First-principles data

Within r2SCAN+U+rVV10, triclinic CuCl<sub>3</sub> (P-1) is found to have a volume of 23 Å³ per atom.

Within MPB, on r2SCAN with the gap of HSE06, tetragonal Ga<sub>2</sub>CuAsS<sub>2</sub> (I-4m2) is found to have a least pitch of two waveguides at 1550 nm of 1287 nm.

As measured, ZnTe (F-43m) has a surface energy of 0.56 J/m² ((110) face, fracture energy, fracture experiments). Within r²SCAN, a (11-20)-oriented wurtzite zinc telluride surface (P6<sub>3</sub>mc) is found to have a surface energy of 0.3 J/m².

hexagonal Ta<sub>2</sub>CN (P6<sub>3</sub>/mmc) (spin-orbit: if heavy) was studied in the Boltzmann equation for a metal (r2SCAN, scaled by Ziman's formula, with PBEsol's spin-orbit correction), where its phonon-limited resistivity at 77 K by Ziman's formula in r2SCAN, with any correction for spin-orbit coupling equals 3.67 μΩ cm.